Simulation summary

r2SCAN+rVV10 gives CrOF (Pca2$_{1}$) a largest atomic moment of 2.29 μB, a magnetisation of 0.00 T and a lead of parallel spins over the best other order of -17 meV per magnetic atom.

HSEsol predicts that CsTlTiO$_{3}$ (P2$_{1}$/m) has a magnetic moment of 0.00 μB/atom.